Computed values

crystal; system; method; remark; activation energy E_a (reference: reactants adsorbed separately) [eV]
reaction RhF6* + B* → RhF5* + BF* on Rh(111) precovered with 23.8 B per nm²; A = 1.01 nm²; RPBE//rev-vdW-DF2; "the surface itself rearranges; the layer rearranges into a lower form than its reference; an adsorbed state may be short-lived; the layer has a lower arrangement that the search missed; the barrier may be too high, as the path starts above the reactants' lowest state; only an estimate, as no saddle converged; further bonds break past the saddle"; 2.09